Computed values

BEEF-vdW predicts that a hafnium-for-zirconium substitution (site 3 of 3) in Zr5Ru [P4/mmm] (1 in 20) has a ΔE_sub of 0.1 eV.
DFT (PBEsol) predicts that MnZn11Ga [Cm] has a heat of formation of 0.0 eV atom⁻¹.
r2SCAN meta-GGA gives a neutral Cu interstitial in K2P2O5F2 [C2/c] (44-atom cell) a displacement d_max of the most displaced host atom of 0.631 Å.
r2SCAN+rVV10 predicts that Y4CoPd [C2/c] has a heat of formation of -0.3 eV atom⁻¹.
r2SCAN meta-GGA gives Ta2Co6B(111) [Fm-3m] (4.2 Å film) (remark: doubtful) an E_vac − EF of 5.0 eV.
DFT (PBEsol) predicts that Ag4CuIn(010) [Amm2] (7.4 Å film) has an average DOS within approximately ±0.2 eV of the Fermi level of 0.343 states/eV per atom.
HSE06 hybrid DFT predicts that a neutral silicon-on-tin antisite defect in Si2GeSn [P-3m1] (32-atom cell, from the pure elements) (remark: doubtful: it includes the strain energy of another functional's geometry) has a defect formation enthalpy ΔHf of -0.2 eV.
HSE06 hybrid DFT gives Cd substituting for Ga (site 3 of 6) in InGa3N4 [P3m1] (1 in 18) a ΔE_sub of 4.1 eV.